First-principles data

rev-vdW-DF2 gives the band of the rock of CH3 bonded to N (the higher in wavenumber of 2 such; one mode per cell) at the reacting site after the step O-HfCl3* + Me2NNH2 → O-HfCl2(NHNMe2)* + HCl (earlier: HfCl4 binds at O-H and loses Cl as HCl) on (101)-oriented alpha-cristobalite SiO₂ with 4.9 Q3 Si-OH surface sites per nm² (cell area 1.6 nm²) (remark: not checked against measurements; the product may have lower forms) an infrared band strength per cell for out-of-plane polarisation of 2.0 km/mol.